Calculations on atomic H adsorbed on Mo(321) precovered with 10.8 O per nm² (1.11 nm² cell) with rev-vdW-DF2 yield a q_ads (Bader) of -0.35 e, an adsorption-induced work function change of -0.24 eV and a maximum harmonic vibrational wavenumber of the adsorbate of 1393 cm⁻¹.
With LC-ωPBE-D3(BJ)/SMD//B3LYP-D4, we obtain for the aqueous cleavage of the Si-O bond of Si(OH)3-OAl(OH)3⁻ (a cluster model of a silicate of Al) by HF with H3O⁺ (explicit solvation by 3 extra waters, 1 molar etchant in preassociated form, associative channel) (remark: this method missed its lab check; the metal has fewer neighbors than in many solids, so may react far more easily than its film; the metal may hold too few waters; forms with a further bridge, which can be much lower, were left out) a largest free energy barrier at 25 °C measured from the reactants or any preceding minimum of 56.3 kJ mol⁻¹ and a log10 of the Eyring rate constant per bond (s⁻¹) at 25 °C and 1 M preassociated etchant of 2.9.
With CCSD(T)//ωB97X-D3(BJ), we obtain for the gas-phase dissociative electron attachment e⁻ + GeH2Cl2 → GeHCl2 + H⁻ (remark: not checked against measurements) a thermochemical threshold Eth(0 K) of 2.76 eV.
Calculations on the Ge_Si-v_O complex in low quartz (SiO2) (charge +2, atom: O with 3 Si at 1.77 to 1.82 Å, 1.8 Å from the defect) with HSE06 ΔSCF on r2SCAN geometries (remark: such values missed their lab check; an unsure alignment) yield an O 1s BE shift vs. pristine crystal of 3.55 eV.
With r2SCAN+rVV10, we obtain for the (10-10)-plane 180° domain wall of wz-Al0.926Sc0.037Y0.037N (zigzag inversion domain wall IDB*, one random distribution of the alloying elements, 216 sites in the model) an a_single-domain of 3.146 Å and a lattice parameter c of a single domain of 5.010 Å.
With rev-vdW-DF2//r2SCAN+rVV10, we obtain for the reaction Ga(C2H5)3(g) → Ga(C2H5)2* + C2H5* (dissociative adsorption; Ga(C2H5)2 goes to the N rest atom and C2H5 to the Al adatom) at an adatom and the nearest rest atom (bare Al and bare N) on Al-adatom-stabilized clean AlN(000-1)-(2×2) surface (1.00 nm² simulation cell) (remark: not checked against measurements) a binding energy before reaction (negative if bound) of -2.52 eV and an energy change on going from the separated reactants to the product of -3.50 eV.
With rev-vdW-DF2, we obtain for substitutional defect (CH2)_S in an unsupported 2H-MoS2 monolayer (remark: a lower bound, as the guest's own compounds aren't counted; not checked against measurements) a formation energy for q = 0, Mo-rich, with μ_C set by graphite and μ_H by H2 gas of 0.85 eV and a formation energy for q = 0, S-rich, with μ_C set by graphite and μ_H by H2 gas of 2.19 eV.
With DFT (r2SCAN), we obtain for an O atom (neighbours Ga at 1.84 Å (which has 4 O), Ga at 1.96 Å (5 O), In at 2.11 Å (5 O); 2.43 Å from the defect) at an O vacancy (charge +2; the missing O was bonded to 1 In, 1 Ga and 1 Zn; nearest metals In at 2.5 Å, Zn at 2.7 Å, Ga at 2.8 Å, Zn at 3.0 Å and In at 3.1 Å) in underdense amorphous InGaZnO4 of density 5.24 g/cm³ (remark: such values missed their lab check; a learned potential made the glass) a nuclear quadrupole coupling constant C_Q of ¹⁷O of 2.92 MHz and an EFG tensor asymmetry of 0.20.
Calculations on the transition state of the gas-phase oxygen transfer WOCl4 + CO → WCl4 + CO2 (singlet path) with ωB97X-D3(BJ) yield an absolute value of the imaginary frequency of 523 cm⁻¹, a length of the additional W-C bond between the two reactants of 2.04 Å, a Mayer bond order of the additional W–C bond between the two reactants of 0.83 and a Σq_Hirshfeld (atoms of reactant 1) of -0.03 e.
With DFT (r2SCAN), we obtain for the point defect La_Ge in GeSi3 (space group P-4m2) (ordered alloy) a nearest-neighbor La-Si distance (charge state +1) of 2.85 Å, a displacement of La from the lattice site in charge state +1 of 1.04 Å, a nearest-neighbor La-Si distance (charge state 0) of 2.93 Å, a displacement of La from the lattice site in charge state 0 of 0.99 Å, a nearest-neighbor La-Si distance (charge state -1) of 2.84 Å and a displacement of La from the lattice site in charge state -1 of 1.03 Å.
With r2SCAN+rVV10, we obtain for one W atom on free-standing monolayer 1T-PtS2 with one S vacancy in the upper face (where it lands from below) (remark: the spin state depends on the k-mesh) an atomic moment of tungsten by Hirshfeld analysis of 2.12 μ_B and a spin moment of the whole cell (N↑ − N↓) of 6 μ_B.
Calculations on an N vacancy (in the electrode's outer plane; nearest its centre are Ti at 2.1 Å, Ti at 2.2 Å and Ti at 2.3 Å) in a stack of monoclinic HfO2(010) between TiN(001) electrodes with 3.7 more O per nm² with PBEsol on r2SCAN geometries (remark: atoms' shifts narrowly missed their lab check; one small model of the interface) yield a defect-induced chemical shift of the oxygen 1s binding energy (initial state, one atom, higher-valued of 2 environments at 3.1 Å from the defect centre) of 0.14 eV and a change in initial-state N 1s binding energy caused by the defect at one atom 3.1 Å from its centre of -0.05 eV.